Calculations on gaseous OsI4 (name: osmium tetraiodide) with ωB97M-V//ωB97X-D3(BJ) yield an E_elec(quintet) − E_elec(singlet) of 0.22 eV and a ΔE_elec(triplet − singlet) of 0.29 eV.
Calculations on gaseous FeCl(CO)4⁺ (singlet, cation of: tetracarbonylchloroiron) with B2GP-PLYP-D3(BJ)//ωB97X-D3(BJ) (remark: a ground state's spin is unsure) yield an E_elec(quintet) − E_elec(singlet) of 0.27 eV and a ΔE_elec(triplet − singlet) of 0.48 eV.
Calculations on gaseous FeBr(CO)4⁺ (singlet, cation of: bromotetracarbonyliron) with PBE0-D3(BJ)//ωB97X-D3(BJ) (remark: a ground state's spin is unsure) yield an E_elec(quintet) − E_elec(singlet) of 0.31 eV and a ΔE_elec(triplet − singlet) of 0.29 eV.
With r2SCAN-D4//ωB97X-D3(BJ), we obtain for gaseous MnCp2⁻ (singlet, anion of: bis(cyclopentadienyl)manganese) an E_elec(quintet) − E_elec(singlet) of 0.80 eV and an electronic energy of the septet relative to the singlet of 0.90 eV.